Computed values

Compound	System	Theory	Remark	Quadrupole coupling C_Q of ¹⁷O [MHz]
InGaZnO4 with an amorphous structure	O atom (bonded to 1 In, 1 Ga and 2 Zn; 3.30 Å from the defect) at an O vacancy (charge +2; the missing O was bonded to 1 In and 2 Zn; nearest metals In at 2.2 Å, Zn at 2.4 Å, Zn at 2.5 Å, Ga at 2.7 Å and Ga at 2.8 Å)	LAK on r²SCAN geometries	such values missed their lab check; a learned potential made the glass	-1.99